Calculated properties

DFT (LDA) predicts that antiperovskite Ca3OSn has a computed energy separation between the highest filled and lowest empty states of 0.000 eV.
AM05 predicts that AgHg2InS4 (I-42m) has a computed energy separation between the highest filled and lowest empty states of 0.078 eV.
hybrid DFT (HSE06) gives Re substituting for Ge in Ge2As2Te5 (P-3m1) (12.5% Re) a computed energy separation between the highest filled and lowest empty states of 0.020 eV.
r2SCAN+rVV10 predicts that a phosphorus atom occupying a selenium lattice site (P_Se) in MgPb2S2Se (I4/mmm) (substitution level 1/5) has a computed energy separation between the highest filled and lowest empty states of 0.000 eV.
DFT-PBEsol predicts that an arsenic atom occupying a selenium lattice site (As_Se) (site 2 of 3) in Cu2Se3Te (Cc) (substitution level 1/18) has a computed energy separation between the highest filled and lowest empty states of 0.000 eV.
DFT (r2SCAN) predicts that a neutral tungsten-on-manganese antisite (W_Mn) in MnMoVW (F-43m) (supercell size: 32 atoms) (remark: doubtful: the moment doesn't fit the electron count, so bands are partly filled on this k-mesh) has a computed energy separation between the highest filled and lowest empty states of 0.000 eV.
hybrid DFT (HSE06) predicts that a neutral Br vacancy in Tl5Te2Br (I4/mcm) (32-atom cell) has a computed energy separation between the highest filled and lowest empty states of 0.000 eV.
DFT-PBEsol predicts that a lead atom occupying a gallium lattice site (Pb_Ga) (site 1 of 3) in Al2Ga3In3Sb8 (Cm) (substitution level 1/9) has a computed energy separation between the highest filled and lowest empty states of 0.000 eV.
r2SCAN0 predicts that a phosphorus atom occupying a vanadium lattice site (P_V) (site 1 of 3) in Ba2O9V3 (P21) (substitution level 1/6) has a computed energy separation between the highest filled and lowest empty states of 4.159 eV, a M_tot per cell of 2 μB and a maximum site-projected spin moment of 0.823 μB.
hybrid DFT (HSE06) gives a neutral antimony vacancy defect (Vac_Sb) (site 1 of 2) in As3Ga7P2Sb2 (P1) (supercell size: 28 atoms) a computed energy separation between the highest filled and lowest empty states of 0.000 eV.
r2SCAN+D3(BJ)-ATM predicts that a nitrogen atom occupying an oxygen lattice site (N_O) (site 2 of 4) in Ba2O5Sc2 (C2/c) (substitution level 1/20) has a computed energy separation between the highest filled and lowest empty states of 1.218 eV.
B3PW91 predicts that a gallium atom occupying a lead lattice site (Ga_Pb) in Br5Pb2Rb (Fmmm) (substitution level 1/8) has a computed energy separation between the highest filled and lowest empty states of 1.929 eV, a M_tot per cell of 1 μB and a maximum site-projected spin moment of 0.371 μB.
optB86b-vdW predicts that an iridium atom occupying a ruthenium lattice site (Ir_Ru) in hexagonal perovskite Ba3NaO9Ru2 (substitution level 1/4) (remark: not the ground state) has a computed energy separation between the highest filled and lowest empty states of 0.000 eV.
hybrid DFT (HSE06) gives a selenium atom occupying a bromine lattice site (Se_Br) in Br2CoH4O2 (C2/m) (substitution level 1/6) a computed energy separation between the highest filled and lowest empty states of 1.090 eV, a M_tot per cell of 8 μB and a maximum site-projected spin moment of 2.668 μB.
hybrid DFT (HSE06) predicts that a sulfur atom occupying a tellurium lattice site (S_Te) in CdHg3Se3Te (R3m) (substitution level 1/4) has a computed energy separation between the highest filled and lowest empty states of 0.199 eV.
hybrid DFT (HSE06) gives the neutral antimony self-interstitial (Sb_i) in BiGe2Sb3Te8 (Cm) (supercell size: 42 atoms) a computed energy separation between the highest filled and lowest empty states of 0.000 eV.
hybrid DFT (HSE06) gives Sr substituting for Nb in Li3NbO4 (I-43m) (1 in 4) a computed energy separation between the highest filled and lowest empty states of 2.830 eV, a M_tot per cell of 3 μB and a maximum site-projected spin moment of 0.792 μB.
hybrid DFT (HSE06) gives CaSe4Sn3 (Cmmm) a computed energy separation between the highest filled and lowest empty states of 0.000 eV.
DFT-PBEsol predicts that Ge substituting for As in Li3YAs2 (C2/m) (1 in 8) has a computed energy separation between the highest filled and lowest empty states of 0.000 eV.
DFT (r2SCAN) gives V substituting for In in InGaZnO4 (R3m) (1 in 4) (remark: doubtful) a computed energy separation between the highest filled and lowest empty states of 0.502 eV.
DFT (r2SCAN) predicts that a neutral In vacancy (next to 4 As) in In5As4Sb (Cm) (30-atom cell) (remark: doubtful: the moment doesn't fit the electron count, so bands are partly filled on this k-mesh) has a computed energy separation between the highest filled and lowest empty states of 0.000 eV.
DFT (LDA) gives Pb4Sn3S7 (Cm) (remark: doubtful: the k-points may have missed a band edge, or a crossing of bands) a computed energy separation between the highest filled and lowest empty states of 0.102 eV.
vdW-DF2 gives a neutral Ca-on-Ru antisite in CaRu2O6 (P-31m) (27-atom cell) a computed energy separation between the highest filled and lowest empty states of 0.000 eV.
DD-r2SCANH gives a rhodium atom occupying a titanium lattice site (Rh_Ti) in ilmenite-type O3TiZn (R-3) (substitution level 1/8) a computed energy separation between the highest filled and lowest empty states of 1.989 eV, a M_tot per cell of 1 μB and a maximum site-projected spin moment of 0.722 μB.
DFT-PBEsol predicts that a cobalt atom occupying a magnesium lattice site (Co_Mg) in wolframite-type MgO4W (P2/c) (substitution level 1/8) has a computed energy separation between the highest filled and lowest empty states of 0.396 eV.
HSE03 gives a gold atom occupying a zirconium lattice site (Au_Zr) in t-O2Zr (substitution level 1/16) a computed energy separation between the highest filled and lowest empty states of 1.679 eV, a M_tot per cell of 1 μB and a maximum site-projected spin moment of 0.368 μB.
mBEEF gives a neutral silicon vacancy defect (Vac_Si) (next to 2 Ge and 2 Si) in GeSi3 (Pmmn) (supercell size: 32 atoms) a computed energy separation between the highest filled and lowest empty states of 0.000 eV.
DFT (r2SCAN) predicts that an iridium atom occupying a platinum lattice site (Ir_Pt) in AgO2Pt (C2/m) (substitution level 1/6) has a computed energy separation between the highest filled and lowest empty states of 0.000 eV.
hybrid DFT (HSE06) gives a neutral nickel vacancy defect (Vac_Ni) in AlNiO4Sc (Imma) (supercell size: 28 atoms) (remark: not the ground state; doubtful: the k-mesh, or the interpolation on it, may be too coarse) a computed energy separation between the highest filled and lowest empty states of 0.241 eV.
rMS-RPBEl predicts that a neutral zirconium vacancy defect (Vac_Zr) in O6PbSc2Zr (R3) (supercell size: 70 atoms) has a computed energy separation between the highest filled and lowest empty states of 1.333 eV.
DFT (r2SCAN) predicts that a neutral gallium-on-arsenic antisite (Ga_As) (site 1 of 4) in AlAs4Ga6Sb3 (Cm) (supercell size: 42 atoms) (remark: doubtful: the moment doesn't fit the electron count, so bands are partly filled on this k-mesh) has a computed energy separation between the highest filled and lowest empty states of 0.000 eV.
hybrid DFT (HSE06) predicts that AlGe9Si2 (P1) (closely spaced dopants) has a computed energy separation between the highest filled and lowest empty states of 0.000 eV.